DFT results

At the r2SCAN+rVV10 level, a zero-bias MIM junction of FE HfO<sub>2</sub>(111) (Pca2_1) with Ru(0001) on both sides (6 cation planes thick, hcp Ru strained to fit the film, abrupt single-domain model, polarization counted from cubic fluorite, with 1/2 O removed for each outermost cation at its top interface, polarized away from the top interface, planes counted from the interface that the polarization points away from) (remark: not checked against measurements) shows an out-of-plane polar cation–anion displacement in cation layer 2 of 0.18 Å, an out-of-plane polar cation–anion displacement in cation layer 3 of 0.19 Å, an out-of-plane polar cation–anion displacement in cation layer 4 of 0.19 Å, an out-of-plane polar cation–anion displacement in cation layer 5 of 0.18 Å and an out-of-plane polar cation–anion displacement in cation layer 6 of 0.24 Å. According to r2SCAN+rVV10, a zero-bias MIM junction of FE HfO<sub>2</sub>(001) (Pca2_1) with Cr(110) on both sides (8 cation planes, bcc Cr strained to fit the film, abrupt monodomain, fluorite (cubic) polarization reference, planes counted outward from the interface P points away from) (remark: not checked against measurements; the electrode is strained by up to 5.4%) has an out-of-plane polar cation–anion displacement in cation layer 2 of 0.28 Å, an out-of-plane polar cation–anion displacement in cation layer 3 of 0.29 Å, an out-of-plane polar cation–anion displacement in cation layer 4 of 0.29 Å, an out-of-plane polar cation–anion displacement in cation layer 5 of 0.30 Å, an out-of-plane polar cation–anion displacement in cation layer 6 of 0.30 Å and an out-of-plane polar cation–anion displacement in cation layer 7 of 0.30 Å. According to r2SCAN+rVV10, a shorted capacitor of polar (Pca21) Hf0.5Zr0.5O2 (001) between Mo(110) electrodes (8 cation planes thick, ordered alloy, bcc Mo strained to fit the film, abrupt single-domain model, polarization counted from cubic fluorite, polarized from bottom to top, with one added O atom between cation planes 4 and 5 from the bottom, one per 79 Å², neutral cell, planes counted from the interface that the polarization points away from) (remark: not checked against measurements) has an out-of-plane polar cation–anion displacement in cation layer 2 of 0.27 Å, an out-of-plane polar cation–anion displacement in cation layer 3 of 0.28 Å, an out-of-plane polar cation–anion displacement in cation layer 4 of 0.31 Å, an out-of-plane polar cation–anion displacement in cation layer 5 of 0.33 Å, an out-of-plane polar cation–anion displacement in cation layer 6 of 0.28 Å and an out-of-plane polar cation–anion displacement in cation layer 7 of 0.28 Å. According to r2SCAN+rVV10, a short-circuited TiN(111)/Hf<sub>0.5</sub>Zr<sub>0.5</sub>O<sub>2</sub>(001)/TiN(111) capacitor with a polar Pca2_1 film and Ti-terminated electrodes (8 cation planes thick, ordered alloy, rock-salt TiN strained to fit the film, single domain, polarization counted from cubic fluorite, with Si in place of all the outermost cations at its top interface, polarized toward the top interface, planes counted from the interface that the polarization points away from) (remark: not checked against measurements; an interface reacted) has an out-of-plane polar cation–anion displacement in cation layer 2 of 0.25 Å, an out-of-plane polar cation–anion displacement in cation layer 3 of 0.26 Å, an out-of-plane polar cation–anion displacement in cation layer 4 of 0.26 Å, an out-of-plane polar cation–anion displacement in cation layer 5 of 0.26 Å, an out-of-plane polar cation–anion displacement in cation layer 6 of 0.25 Å and an out-of-plane polar cation–anion displacement in cation layer 7 of 0.27 Å. At the r2SCAN+rVV10 level, a zero-bias MIM junction of FE HfO<sub>2</sub>(001) (Pca2_1) with Ir(110) on both sides (8 cation planes thick, fcc Ir strained to fit the film, abrupt single-domain model, polarization counted from cubic fluorite, polarized from bottom to top, with one O moved from the film's outermost layer into the electrode at the top interface, one per 79 Å², neutral cell, planes counted from the interface that the polarization points away from) (remark: not checked against measurements; an electrode reconstructed; the defect may be spread over several sites) shows an out-of-plane polar cation–anion displacement in cation layer 2 of 0.30 Å, an out-of-plane polar cation–anion displacement in cation layer 3 of 0.30 Å, an out-of-plane polar cation–anion displacement in cation layer 4 of 0.30 Å, an out-of-plane polar cation–anion displacement in cation layer 5 of 0.31 Å, an out-of-plane polar cation–anion displacement in cation layer 6 of 0.31 Å and an out-of-plane polar cation–anion displacement in cation layer 7 of 0.33 Å. According to r2SCAN+rVV10, a shorted capacitor of polar (Pca21) HfO2 (001) between W(110) electrodes (8 cation planes thick, bcc W strained to fit the film, abrupt single-domain model, polarization counted from cubic fluorite, with 1/2 H added for each outermost cation at its top interface, polarized away from the top interface, planes counted from the interface that the polarization points away from) (remark: not checked against measurements) has an out-of-plane polar cation–anion displacement in cation layer 2 of 0.28 Å, an out-of-plane polar cation–anion displacement in cation layer 3 of 0.30 Å, an out-of-plane polar cation–anion displacement in cation layer 4 of 0.30 Å, an out-of-plane polar cation–anion displacement in cation layer 5 of 0.30 Å, an out-of-plane polar cation–anion displacement in cation layer 6 of 0.30 Å and an out-of-plane polar cation–anion displacement in cation layer 7 of 0.31 Å.